Simulation summary

compound, symmetry, system, theory, remark, result
SiC, Ama2, "(100) surface, 5.7 Å film", AM05, -, mean density of states in a window of roughly ±0.2 eV centred on E_F 0.338 states/eV per atom
hexagonal AgRu, P-6m2, -, LDA, -, mean density of states in a window of roughly ±0.2 eV centred on E_F 1.374 states/eV per atom; Fermi velocity averaged over the Fermi surface 3.455 10⁵ m/s
PdGa2Al2Ge, R3m, "(11-20) surface, 6.4 Å film", PBEsol, -, mean density of states in a window of roughly ±0.2 eV centred on E_F 0.404 states/eV per atom
orthorhombic WMoN2, Imm2, -, PBE, -, mean density of states in a window of roughly ±0.2 eV centred on E_F 0.532 states/eV per atom; Fermi velocity averaged over the Fermi surface 5.775 10⁵ m/s
tetragonal Hf4NbC5(110) surface, I4/mmm, 6.9 Å film, PBEsol, -, mean density of states in a window of roughly ±0.2 eV centred on E_F 0.154 states/eV per atom
CoPd, -, "film, in (001) orientation,, about 9 Å thick ({311} on the underlying cubic axes)", PBE, -, mean density of states in a window of roughly ±0.2 eV centred on E_F 1.230 states/eV per atom; spin polarization around the Fermi energy -76.97 %; largest local spin magnetic moment μ_spin 2.006 Bohr magnetons
Ga, Cmce, "(001) surface, 13.4 Å film", rSCAN, doubtful, mean density of states in a window of roughly ±0.2 eV centred on E_F 0.184 states/eV per atom
Al(110) surface, -, 5.7 Å film, PBEsol, doubtful, mean density of states in a window of roughly ±0.2 eV centred on E_F 0.440 states/eV per atom
merenskyite (PdTe2), -, -, PBEsol, -, mean density of states in a window of roughly ±0.2 eV centred on E_F 0.492 states/eV per atom; Fermi velocity averaged over the Fermi surface 6.363 10⁵ m/s
Cu3Al2, -, "film, in (001) orientation,, about 8 Å thick ({210} on the underlying cubic axes)", LDA (VWN), -, mean density of states in a window of roughly ±0.2 eV centred on E_F 0.344 states/eV per atom
Hf2ZrC3, Immm, "(001) surface, 19.6 Å film", PBE, -, mean density of states in a window of roughly ±0.2 eV centred on E_F 0.275 states/eV per atom
monoclinic CdIn2(001) surface, C2/m, 22.8 Å film, PBEsol, -, mean density of states in a window of roughly ±0.2 eV centred on E_F 0.439 states/eV per atom